Calculated properties

With RPBE//rev-vdW-DF2, we obtain for CH2CC* → CHCC* + H* on the Al-terminated RuAl(100) surface (remark: not checked against measurements) a ΔEr (each adsorbed species calculated separately) of 0.27 eV.